optB88-vdW run on In3Ga3Sb2As4 (Cm) (remark: doubtful: the gap is so narrow that the bands may be crossed or inverted) finished: computed band gap = 0.04 eV
PBE run on AlGaCuO4 (Cm) finished: computed band gap = 0.00 eV; vs lab value: AlGaCuO4 (phase not stated): band gap = 1.87 eV